Calculated properties

Calculations on germanium-doped GaSb containing 40 mol% AlSb, with a dopant concentration of 10^19.33 cm⁻³, after growth in 10^−3 bar of hydrogen at 450 °C and anion share 0 followed by annealing at 350 °C with VASP (PBEsol with hybrid band edges) yield a log10 of the holes per cm³ of 19.30, an acceptor level of 0.0187 eV, a log10 of the compensating charge per cm³ of 17.82 and a supersaturation of -0.0717 eV.